Computed values

An O atom (bonded to 3 Ga; 2.74 Å from the defect) at an O vacancy (charge 0; the missing O was bonded to 1 In and 2 Ga; nearest metals In at 1.2 Å, Ga at 1.6 Å, Ga at 3.2 Å, Ga at 3.3 Å and Ga at 3.4 Å) in a-InGaZnO (In:Ga:Zn = 1:4:1) was studied in LAK on r²SCAN geometries (remark: such values missed their lab check; a learned potential made the glass; includes a lasting rearrangement of the glass), where its C_Q (e²qQ/h) of ¹⁷O equals 5.50 MHz.
Within r²SCAN with semicore states, an O atom (bonded to 1 In and 2 Ga at 1.81 to 2.20 Å) (the lower in coupling of 2 such) in amorphous InGaO_x (In/Ga = 1/2) (defect-free, melt-quenched sample 6) (remark: such values missed their lab check; a learned potential made the glass) is found to have a C_Q (e²qQ/h) of ¹⁷O of 5.09 MHz.
An O atom (bonded to 2 Ga and 1 Zn; to 2 Ga and 2 Zn without the defect; 2.83 Å from the defect) at an O vacancy (charge 0; the missing O was bonded to 2 Ga and 2 Zn; nearest metals Zn at 2.1 Å, Ga at 2.2 Å, Ga at 2.2 Å, Zn at 2.3 Å and Ga at 3.5 Å) in amorphous GaZnO_x (Ga/Zn = 2/1) was studied in HSE06 on r²SCAN geometries (remark: such values missed their lab check; a learned potential made the glass), where its C_Q (e²qQ/h) of ¹⁷O equals 4.50 MHz.
Within LAK on r²SCAN geometries, an O atom (bonded to 1 In, 2 Ga and 1 Zn; 2.83 Å from the defect) at an O vacancy with one H 3.6 Å away (charge -1; as H on metal; the missing O was bonded to 2 In and 1 Ga; the metals nearest to the vacant site are Zn at 1.5 Å, In at 1.9 Å, Zn at 2.1 Å, Zn at 2.6 Å and Ga at 3.0 Å) in amorphous InGaZnO4 (cooled at 270 K/ps) (remark: such values missed their lab check; a learned potential made the glass; metals trap two of the electrons, and in HSE06 such forms are almost never as stable as charge +1; includes a lasting rearrangement of the glass) is found to have a C_Q (e²qQ/h) of ¹⁷O of -2.94 MHz.
An O atom (bonded to 1 In and 2 Ga; 3.74 Å from the defect) at interstitial H (charge +1; as a hydroxyl; nearest metals Ga at 2.4 Å, Ga at 2.5 Å, In at 2.6 Å, In at 2.6 Å and In at 2.7 Å) in amorphous InGaO_x (In/Ga = 1/1) was studied in LAK on r²SCAN geometries (remark: such values missed their lab check; a learned potential made the glass), where its C_Q (e²qQ/h) of ¹⁷O equals 5.19 MHz.
An O atom (bonded to 1 Ga and 3 Zn; 3.51 Å from the defect) at an O vacancy holding one H (charge -1; as H on metal; the missing O was bonded to 1 Ga and 2 Zn; nearest metals Zn at 1.3 Å, Zn at 2.0 Å, Ga at 2.7 Å, Ga at 3.2 Å and Ga at 3.4 Å) in amorphous GaZnO_x (Ga/Zn = 1/2) was studied in DFT-r2SCAN (remark: such values missed their lab check; a learned potential made the glass; metals trap two of the electrons, and in HSE06 such forms are almost never as stable as charge +1), where its C_Q (e²qQ/h) of ¹⁷O equals -2.57 MHz and its asymmetry parameter of the nuclear quadrupole interaction equals 0.60.
Within DFT-r2SCAN, an O atom (bonded to 3 In; to 3 In and 1 Zn without the defect; 3.06 Å from the defect) at interstitial H (charge -1; as H on metal; nearest metals In at 1.9 Å, In at 2.0 Å, Zn at 2.7 Å, In at 2.9 Å and In at 3.5 Å) in amorphous In-Zn oxide (In:Zn = 5:1) (remark: such values missed their lab check; a learned potential made the glass; usually not the lowest form at this charge; includes a lasting rearrangement of the glass) is found to have a C_Q (e²qQ/h) of ¹⁷O of 5.51 MHz and an asymmetry parameter of the nuclear quadrupole interaction of 0.17.
Within HSE06 on r²SCAN geometries, an O atom (bonded to 2 Ga and 1 Zn; 2.81 Å from the defect) at an O vacancy (charge +2; the missing O was bonded to 1 In, 1 Ga and 2 Zn; nearest metals Zn at 2.6 Å, In at 2.6 Å, Ga at 2.7 Å, Zn at 2.8 Å and Ga at 3.2 Å) in a-InGaZnO (In:Ga:Zn = 1:1:4) (remark: such values missed their lab check; a learned potential made the glass) is found to have a C_Q (e²qQ/h) of ¹⁷O of -5.24 MHz.
An O atom (bonded to 1 In and 2 Zn; 3.19 Å from the defect) at an O vacancy (charge 0; the missing O was bonded to 1 In and 3 Zn; nearest metals Zn at 1.8 Å, Zn at 1.9 Å, In at 2.2 Å, Zn at 2.8 Å and Zn at 3.4 Å) in amorphous InZnO_x (In/Zn = 1/3) was studied in HSE06 on r²SCAN geometries (remark: such values missed their lab check; a learned potential made the glass), where its C_Q (e²qQ/h) of ¹⁷O equals 4.34 MHz.
An O atom (of a hydroxyl; neighbours Ga at 1.89 Å (which has 4 O), Ga at 1.92 Å (4 O); H at 0.972 Å; 0.97 Å from the defect) at interstitial H (charge +1; as a hydroxyl; nearest metals Ga at 2.4 Å, Ga at 2.5 Å, Ga at 2.9 Å, Ga at 3.1 Å and Zn at 3.3 Å) in amorphous GaZnO_x (Ga/Zn = 5/1) was studied in HSE06 on r²SCAN geometries (remark: such values missed their lab check; a learned potential made the glass), where its C_Q (e²qQ/h) of ¹⁷O equals 7.34 MHz and its asymmetry parameter of the nuclear quadrupole interaction equals 0.72.
An O atom (bonded to 3 In at 2.00 to 2.14 Å) in a-InGaZnO (In:Ga:Zn = 3:2:1) (defect-free, melt-quenched sample 6) was studied in r²SCAN with semicore states (remark: such values missed their lab check; a learned potential made the glass), where its C_Q (e²qQ/h) of ¹⁷O equals 3.54 MHz.
Within HSE06 on r²SCAN geometries, an O atom (bonded to 2 In and 2 Zn; 3.56 Å from the defect) at an O vacancy (charge 0; the missing O was bonded to 1 In and 3 Zn; nearest metals Zn at 1.5 Å, Zn at 1.7 Å, Zn at 1.8 Å, In at 2.8 Å and In at 2.9 Å) in amorphous InZnO_x (In/Zn = 1/2) (remark: such values missed their lab check; a learned potential made the glass) is found to have a C_Q (e²qQ/h) of ¹⁷O of 3.25 MHz.
An O atom (bonded to 4 In at 2.16 to 2.36 Å) in a-In2O3 (defect-free, melt-quenched sample 6) was studied in LAK on r²SCAN geometries (remark: such values missed their lab check; a learned potential made the glass), where its C_Q (e²qQ/h) of ¹⁷O equals -2.61 MHz.
An O atom (bonded to 3 In; 2.93 Å from the defect) at an O vacancy (charge 0; the missing O was bonded to 2 In and 1 Zn; nearest metals In at 1.5 Å, In at 1.9 Å, Zn at 2.1 Å, Zn at 3.6 Å and In at 3.6 Å) in amorphous InZnO_x (In/Zn = 2/1) was studied in LAK on r²SCAN geometries (remark: such values missed their lab check; a learned potential made the glass; includes a lasting rearrangement of the glass), where its C_Q (e²qQ/h) of ¹⁷O equals 4.06 MHz.
An O atom (bonded to 3 In and 1 Ga; 3.25 Å from the defect) at an O vacancy (charge 0; the missing O was bonded to 2 In and 2 Ga; nearest metals In at 1.8 Å, Ga at 1.8 Å, In at 2.1 Å, Ga at 2.3 Å and Ga at 3.7 Å) in amorphous InGaO_x (In/Ga = 2/1) was studied in DFT-r2SCAN (remark: such values missed their lab check; a learned potential made the glass), where its C_Q (e²qQ/h) of ¹⁷O equals 2.43 MHz and its asymmetry parameter of the nuclear quadrupole interaction equals 0.56.
Within LAK on r²SCAN geometries, an O atom (neighbours Ga at 1.83 Å (which has 4 O), Zn at 1.98 Å (4 O), Zn at 2.02 Å (4 O), Zn at 2.27 Å (4 O); 2.4 Å from the defect) at interstitial H (charge -1; as H on metal; nearest metals Zn at 1.7 Å, Zn at 1.8 Å, Zn at 1.9 Å, Zn at 2.4 Å and Ga at 3.1 Å) in amorphous In-Ga-Zn oxide (In:Ga:Zn = 1:3:6) (remark: such values missed their lab check; a learned potential made the glass; usually not the lowest form at this charge; includes a lasting rearrangement of the glass; the sign means little, as η is near 1) is found to have a C_Q (e²qQ/h) of ¹⁷O of 3.09 MHz and an asymmetry parameter of the nuclear quadrupole interaction of 0.94.
Within DFT-r2SCAN, an O atom (bonded to 1 In, 1 Ga and 1 Zn; 3.09 Å from the defect) at an O vacancy holding one H (charge +1; as H on metal; the missing O was bonded to 1 Ga and 3 Zn; nearest metals Zn at 1.8 Å, Zn at 2.0 Å, Zn at 2.3 Å, Ga at 2.9 Å and Zn at 3.4 Å) in amorphous In-Ga-Zn oxide (In:Ga:Zn = 2:1:3) (remark: such values missed their lab check; a learned potential made the glass) is found to have a C_Q (e²qQ/h) of ¹⁷O of 5.62 MHz and an asymmetry parameter of the nuclear quadrupole interaction of 0.32.
An O atom (bonded to 4 In; 2.66 Å from the defect) (the lower in coupling of 2 such) at an O vacancy with one H 3.1 Å away (charge -1; as H on metal; the missing O was bonded to 4 In; the metals nearest to the vacant site are In at 1.7 Å, In at 1.9 Å, In at 2.2 Å, In at 3.1 Å and In at 3.7 Å) in a-InGaZnO (In:Ga:Zn = 10:1:1) was studied in DFT-r2SCAN (remark: such values missed their lab check; a learned potential made the glass; it may ionize in a larger cell; metals trap two of the electrons, and in HSE06 such forms are almost never as stable as charge +1; the sign means little, as η is near 1), where its C_Q (e²qQ/h) of ¹⁷O equals 1.87 MHz and its asymmetry parameter of the nuclear quadrupole interaction equals 0.96.
An O atom (bonded to 3 Ga at 1.89 to 1.92 Å) (the higher in coupling of 2 such) in a-Ga2O3 (defect-free, melt-quenched sample 8) was studied in LAK on r²SCAN geometries (remark: such values missed their lab check; a learned potential made the glass), where its C_Q (e²qQ/h) of ¹⁷O equals 5.76 MHz.
Within HSE06 on r²SCAN geometries, an O atom (bonded to 2 In and 2 Zn; 2.50 Å from the defect) at an O vacancy holding two H (charge 0; as two H on metals; the missing O was bonded to 3 In and 1 Zn; nearest metals Zn at 1.9 Å, In at 2.1 Å, In at 2.2 Å, In at 2.8 Å and In at 3.0 Å) in amorphous InZnO_x (In/Zn = 1/1) (remark: such values missed their lab check; a learned potential made the glass; the sign means little, as η is near 1) is found to have a C_Q (e²qQ/h) of ¹⁷O of 2.16 MHz.
An O atom (bonded to 4 Zn; 2.88 Å from the defect) at interstitial H (charge -1; as H on metal; nearest metals Zn at 1.7 Å, Zn at 1.7 Å, Ga at 2.9 Å, Zn at 3.2 Å and Zn at 3.2 Å) in amorphous GaZnO_x (Ga/Zn = 1/5) was studied in DFT-r2SCAN (remark: such values missed their lab check; a learned potential made the glass; usually not the lowest form at this charge), where its C_Q (e²qQ/h) of ¹⁷O equals -2.38 MHz and its asymmetry parameter of the nuclear quadrupole interaction equals 0.40.
Within LAK on r²SCAN geometries, an O atom (bonded to 1 In and 2 Ga; 2.80 Å from the defect) at an O vacancy with one H 3.1 Å away (charge -1; as H on metal; the missing O was bonded to 1 Ga and 2 Zn; the metals nearest to the vacant site are Zn at 1.6 Å, Ga at 1.6 Å, Zn at 2.2 Å, Zn at 2.6 Å and In at 3.3 Å) in a-InGaZnO (In:Ga:Zn = 2:1:1) (remark: such values missed their lab check; a learned potential made the glass; the structure isn't a minimum in HSE06; it may ionize in a larger cell; metals trap two of the electrons, and in HSE06 such forms are almost never as stable as charge +1) is found to have a C_Q (e²qQ/h) of ¹⁷O of 4.90 MHz.
Within HSE06 on r²SCAN geometries, an O atom (bonded to 2 In and 2 Zn; 3.18 Å from the defect) at interstitial H (charge -1; as a hydroxyl; nearest metals Zn at 2.5 Å, Ga at 2.7 Å, In at 2.7 Å, Zn at 2.7 Å and In at 2.9 Å) in a-InGaZnO (In:Ga:Zn = 3:1:1) (remark: such values missed their lab check; a learned potential made the glass; it may ionize in a larger cell; metals trap two of the electrons, and in HSE06 such forms are almost never as stable as charge +1; the sign means little, as η is near 1) is found to have a C_Q (e²qQ/h) of ¹⁷O of 1.43 MHz.
Within DFT-r2SCAN, an O atom (bonded to 1 Ga and 3 Zn; 3.50 Å from the defect) at interstitial H (charge +1; as a hydroxyl; nearest metals Ga at 2.4 Å, Zn at 2.6 Å, Ga at 2.7 Å, Zn at 2.9 Å and Ga at 3.1 Å) in amorphous Ga-Zn oxide (Ga:Zn = 1:1) (remark: such values missed their lab check; a learned potential made the glass; the sign means little, as η is near 1) is found to have a C_Q (e²qQ/h) of ¹⁷O of 2.81 MHz and an asymmetry parameter of the nuclear quadrupole interaction of 0.97.
Within DFT-r2SCAN, an O atom (bonded to 1 In and 3 Ga; 3.17 Å from the defect) at interstitial H (charge -1; as a hydroxyl; nearest metals Ga at 2.3 Å, Ga at 2.5 Å, Ga at 2.6 Å, Ga at 2.7 Å and Ga at 2.7 Å) in amorphous InGaO_x (In/Ga = 1/5) (remark: such values missed their lab check; a learned potential made the glass; metals trap two of the electrons, and in HSE06 such forms are almost never as stable as charge +1; includes a lasting rearrangement of the glass) is found to have a C_Q (e²qQ/h) of ¹⁷O of 2.46 MHz and an asymmetry parameter of the nuclear quadrupole interaction of 0.65.
Within LAK on r²SCAN geometries, an O atom (bonded to 2 In and 1 Ga at 1.84 to 2.16 Å) in a-InGaZnO (In:Ga:Zn = 4:1:1) (defect-free, melt-quenched sample 5) (remark: such values missed their lab check; a learned potential made the glass) is found to have a C_Q (e²qQ/h) of ¹⁷O of 3.42 MHz.
An O atom (bonded to 4 Zn; 2.87 Å from the defect) at an O vacancy holding one H (charge +1; as H on metal; the missing O was bonded to 2 In and 2 Zn; nearest metals Zn at 2.0 Å, Zn at 2.0 Å, In at 2.2 Å, In at 2.9 Å and Zn at 3.2 Å) in amorphous InZnO_x (In/Zn = 1/5) was studied in DFT-r2SCAN (remark: such values missed their lab check; a learned potential made the glass), where its C_Q (e²qQ/h) of ¹⁷O equals -1.92 MHz and its asymmetry parameter of the nuclear quadrupole interaction equals 0.52.
Within LAK on r²SCAN geometries, an O atom (bonded to 1 In and 2 Ga at 1.82 to 2.04 Å) in amorphous In-Ga-Zn oxide (In:Ga:Zn = 1:2:1) (defect-free, quenched sample 8) (remark: such values missed their lab check; a learned potential made the glass; the sign means little, as η is near 1) is found to have a C_Q (e²qQ/h) of ¹⁷O of -3.45 MHz.
An O atom (bonded to 2 In and 1 Ga; 2.52 Å from the defect) at an O vacancy (charge +2; the missing O was bonded to 2 In and 2 Ga; nearest metals Ga at 2.1 Å, In at 2.3 Å, Ga at 2.4 Å, In at 2.7 Å and Ga at 3.3 Å) in a-InGaZnO (In:Ga:Zn = 2:3:1) was studied in HSE06 on r²SCAN geometries (remark: such values missed their lab check; a learned potential made the glass), where its C_Q (e²qQ/h) of ¹⁷O equals 5.20 MHz.
An O atom (bonded to 3 Ga and 1 Zn; to 2 Ga and 1 Zn without the defect; 2.45 Å from the defect) at interstitial H (charge -1; as H on metal; nearest metals Ga at 1.8 Å, Zn at 1.8 Å, Zn at 2.8 Å, In at 2.9 Å and Ga at 3.1 Å) in amorphous In-Ga-Zn oxide (In:Ga:Zn = 1:3:2) was studied in DFT-r2SCAN (remark: such values missed their lab check; a learned potential made the glass; usually not the lowest form at this charge), where its C_Q (e²qQ/h) of ¹⁷O equals 3.64 MHz and its asymmetry parameter of the nuclear quadrupole interaction equals 0.42.